{"formula": "HfSnO4", "sg": "P2_1/m", "xc": "SevenNet-0 (machine-learned potential)", "E_f [eV atom⁻¹]": -2.6}
{"formula": "Bi2AlGaO6", "sg": "R3", "xc": "SevenNet-l3i5+D3(BJ) (machine-learned potential)", "E_f [eV atom⁻¹]": -1.9}
{"formula": "YIn2N3", "sg": "Immm", "xc": "DFT-PBEsol", "remark": "doubtful: it includes the strain energy of another functional's geometry", "E_f [eV atom⁻¹]": -0.5}
{"formula": "SnGeSe2", "sg": "Pmc2_1", "xc": "rev-vdW-DF2", "E_f [eV atom⁻¹]": -0.4}